First-principles data

r²SCAN+rVV10//rev-vdW-DF2 run on reaction Mo(N(CH3)2)* + H* → Mo* + HN(CH3)2* on Mo(111) (remark: the same calculation in rev-vdW-DF2 missed its lab check; a lower minimum lies just before the saddle) finished: activation barrier with respect to the separately adsorbed reactants = 1.79 eV
r²SCAN+rVV10//rev-vdW-DF2 run on the reaction cyclo[C(C)CHCHCHCH]* + O* → cyclo[C(C)CCHCHCH]* + OH* on Ru(0001) (remark: the same calculation in rev-vdW-DF2 missed its lab check) finished: activation barrier with respect to the separately adsorbed reactants = 1.92 eV
RPBE//rev-vdW-DF2 run on the reaction Rh(hfac)* + O* → Rh(CF3C(O)CC(CF3)O)* + OH* on Rh(211), hfac: hexafluoroacetylacetonate finished: activation barrier with respect to the separately adsorbed reactants = 1.98 eV